First-principles data

trigonal AcCuSO6 (P312) by PBEsol → lowest q = 0 optical phonon frequency ν_opt (minus sign if imaginary) 110.1 cm^-1